{"compound": "XeF₂ on the Si(100)-(2×1):H surface, one H on every dimer atom", "system": "adsorbed without dissociation, 0.85/nm²", "method": "r2SCAN+rVV10", "remark": "at best metastable, as a reacted form is lower in r2SCAN+rVV10", "shortest nonbonded distance from Xe of the adsorbed species to H of the substrate surface [Å]": 3.24, "largest-magnitude change in Xe-F bond length on adsorption (signed) [Å]": 0.004}